Q: What does optB86b-vdW on r²SCAN geometries give for solute Fe atoms in hexagonal HfB$_{2}$ in P6/mmm, #191 (rich limits set by the pure elements or spontaneous vacancies, ignoring other compounds) (remark: the same calculation in r2SCAN missed its lab check; may not be converged with the cell's size; this route is in doubt)?
A: The equilibrium activation energy of diffusion by Hf vacancies, from its most stable site (Hf-rich) is 11.24 eV and the equilibrium activation energy of diffusion by Hf vacancies, from its most stable site (B-rich) is 6.58 eV.